Calculated properties

1. polar o-phase (Pca21) Hf0.5Zr0.5O2 (010) film with 6 layers of metal ions and vacuum on both sides, polar axis c, Hf and Zr in alternate planes, 2×1 cell, bare, doped with 2 Y for Hf and 1 O vacancy per 53 Å² cell, dopants in the second cation layer: LDA on r2SCAN+rVV10 geometries (remark: the same calculation in r2SCAN+rVV10 missed its lab check; includes a move of the O vacancy to the surface; includes a rearrangement of a face with the dopants in the middle) E_seg (vs. film center, negative = favorable) 0.077 eV per Y